At the WC level, monoclinic La3Y2Si2O12 (C2/m, monoclinic) (remark: doubtful: it includes the strain energy of another functional's geometry) shows an energy of mixing from Y5Si2O12 and La5Si2O12 in the C2/m structure of 2.920 meV/atom.

At the HSE06 level, monoclinic La4YSi2O12 (Cm, monoclinic) (remark: doubtful: the cell and its end members may not have kept one structure) shows an energy of mixing from Y5Si2O12 and La5Si2O12 in the C2/m structure of 2.777 meV/atom.